According to vdW-DF-cx+U, a Eu_Gd center in fergusonite gadolinium niobate (1-in-4 replacement) has a total spin magnetic moment of the cell of 27 μB and a largest on-site spin moment of 6.842 μB. According to vdW-DF-C09, an In_Bi center (5-fold site) in BaAg2Bi2 in Cmme (1-in-12 replacement) (remark: doubtful: it includes the strain energy of another functional's geometry) has a ΔE_sub of 0.40 eV. At the HSE06 level, a (100) film of CeCu2Si2 (around 8 Å in thickness) shows a DOS within ~0.2 eV of E_F of 0.531 states/eV per atom. According to r2SCAN, the CoPd (11-20) surface in P-6m2 (5.3 Å slab) has a γ_surf of 1.85 J/m2. According to r2SCAN, V substituting for Cr in Mo2CrMn3 in R-3m (1 in 4) has a DOS within ~0.4 eV of E_F of 1.260 states/eV per atom. According to r2SCAN+rVV10, a Pd_Cu center (site 3 of 3) in Y4CoCu3 in Pmm2 (1-in-12 replacement) has a DOS within ~0.4 eV of E_F of 0.787 states/eV per atom. According to HSE06, a Cd_In center (next to 3 P and 1 Sb) in In3Al3P5Sb in Pm (1-in-6 replacement) (remark: doubtful: it includes the strain energy of another functional's geometry) has a ΔE_sub of 0.70 eV. At the LDA level, K incorporated on the Ti sublattice in anatase titanium(IV) oxide (1-in-10 replacement) (remark: doubtful: it includes the strain energy of another functional's geometry) shows a ΔE_sub of 12.03 eV. According to PBEsol, a (100) film of Fe2Co3Ni2 (about 8 Å thick (on the ordered crystal's own axes)) has a DOS within ~0.2 eV of E_F of 0.997 states/eV per atom, a spin polarization near the Fermi level of -66.54 % and a largest on-site spin moment of 2.981 μB. According to mTASK, F substituting for O (next to 1 H and 1 P) in ferroelectric RbH2PO4 in Fdd2 (1 in 16) has a calculated largest spacing between adjacent energy levels near the Fermi level of 7.264 eV and a calculated ε(lowest unoccupied) − ε(highest occupied) of 1.175 eV. At the PBEsol level, the RuPtP (110) surface in F-43m (3.9 Å slab) shows a DOS within ~0.2 eV of E_F of 1.329 states/eV per atom. According to PBEsol, Br substituting for S (site 1 of 3) in BaCaGeS4 in P21/m (1 in 16) has a total spin magnetic moment of the cell of 1 μB and a largest on-site spin moment of 0.192 μB.